DFT results

Task: estimate the RPBE result for the half-Heusler HfNiSi (110) surface (t_film = 10.1 Å) (remark: doubtful: it includes the strain energy of another functional's geometry).
Answer: surface formation energy 2.1 J/m²

Task: estimate the MS2 result for the MnNiTe2 (10-10) surface (P-3m1, trigonal) (t_film = 13.9 Å) (remark: doubtful: it includes the strain energy of another functional's geometry).
Answer: surface formation energy 0.5 J/m²

Q: What does DFT-r2SCAN give for the (100) surface of CaC2-type LuC2 (I4/mmm) (7.0 Å film)?
A: The surface formation energy is 1.4 J/m².

Q: What does revTPSS give for the lithium cobalt oxide (11-20) surface (P6_3mc, hexagonal) (t_film = 5.7 Å) (remark: doubtful: it includes the strain energy of another functional's geometry)?
A: The surface formation energy is 2.2 J/m².

Q: What does MACE-MPA-0 (machine-learned potential) give for the cobalt monogermanide (110) surface (Pm-3m, cubic) (t_film = 10.2 Å)?
A: The surface formation energy is 0.5 J/m².

Task: estimate the DFT-PBEsol result for the ordered GaP0.4As0.6 (11-20) surface (R3m, rhombohedral) (t_film = 7.9 Å).
Answer: surface formation energy 0.7 J/m²

Task: estimate the DFT-PBEsol result for the ordered MgSn0.5Si0.5N2 (100) surface (I-4, tetragonal) (t_film = 9.4 Å).
Answer: surface formation energy 2.9 J/m²

Task: estimate the DFT-PBEsol result for the CdI2-type rhodium ditelluride (10-10) surface (t_film = 13.5 Å).
Answer: surface formation energy 0.8 J/m²

Task: estimate the PET-MAD-S 1.6 (machine-learned potential) result for the rocksalt lead sulfide (110) surface (t_film = 16.7 Å).
Answer: surface formation energy 0.3 J/m²

Q: What does PBE+D3 give for the (001) surface of ZnSb2O6 (P42/mnm) (18.7 Å film) (remark: doubtful: it includes the strain energy of another functional's geometry)?
A: The surface formation energy is 2.0 J/m².

Q: What does DFT (LDA) give for the TaMoCN (11-20) surface (P3m1, trigonal) (t_film = 8.8 Å) (remark: doubtful: it includes the strain energy of another functional's geometry)?
A: The surface formation energy is 2.9 J/m².

Q: What does PET-OMat-S (machine-learned potential) give for the Pd3Ag (100) surface (I4/mmm, tetragonal) (t_film = 7.8 Å)?
A: The surface formation energy is 1.4 J/m².

Q: What does DFT-PBE give for the Pt2CuAl6 (100) surface (I4/mmm, tetragonal) (t_film = 4.2 Å)?
A: The surface formation energy is 1.3 J/m².

Q: What does optB86b-vdW give for the (110) surface of rock-salt RbH (Fm-3m) (12.6 Å film)?
A: The surface formation energy is 0.4 J/m².

Q: What does DFT-PBE give for the (110) surface of rock-salt TiN (Fm-3m) (4.5 Å film) (remark: doubtful: it includes the strain energy of another functional's geometry)?
A: The surface formation energy is 2.8 J/m².

Q: What does DFT-PBE give for the cubic gallium nitride (110) surface (t_film = 4.8 Å) (remark: doubtful: it includes the strain energy of another functional's geometry)?
A: The surface formation energy is 1.9 J/m².